Compound & Space group & Theory & Volume per atom [Å^3/atom] \\
\hline
Zr$_4$Co$_2$Al$_5$ & P2/m & r²SCAN & 18 \\
C$_{11}$H$_{13}$FO$_4$ & C2 & r²SCAN+rVV10 & 8 \\